| crystal | space group | system | method | d_min(Ge–Ge) at peak stress (neighbor pairs of the unstrained lattice) [Å] | longest Ge–Ge bond length at peak stress (bonds as defined in the unstrained crystal) [Å] |
|---|---|---|---|---|---|
| cubic Ge | Fd-3m | under uniaxial tension along [210], all other stress components relaxed | r2SCAN | 2.48 | 2.66 |